## Ti2Ir9Ni (P4/mmm), neutral missing nickel atom, 48-atom cell
r²SCAN results
mean radial shift ⟨Δr⟩ of the defect's first neighbours (negative if inward): -0.015 Å
largest host-atom relaxation distance: 0.032 Å

## Ta2PdSe6 (C2/m), neutral palladium-on-selenium antisite (site 3 of 3), 27-atom cell
r2SCAN+rVV10 results
mean radial shift ⟨Δr⟩ of the defect's first neighbours (negative if inward): -0.002 Å
largest host-atom relaxation distance: 0.215 Å